Computed values

Calculations on a Si vacancy near the interface of SiO2 on Si0.75Ge0.25(110) strained to Si (8.5 Å into the Si0.75Ge0.25 from interface 2, at a site bonded to 1 Ge + 3 Si) with HSE06 (remark: one site in one model; a nearby site is lower; a lower state of another sort isn't counted; this method missed its lab check) yield a transition level above valence band of Si0.75Ge0.25 (0/-1) of 0.52 eV, a transition level below conduction band of Si0.75Ge0.25 (0/-1) of 0.37 eV, a transition level above valence band of amorphous SiO2 (0/-1) of 4.38 eV, a transition level below conduction band of amorphous SiO2 (0/-1) of 3.10 eV, a transition level above valence band of Si0.75Ge0.25 (-1/-2) of 0.87 eV and a transition level below conduction band of Si0.75Ge0.25 (-1/-2) of 0.02 eV.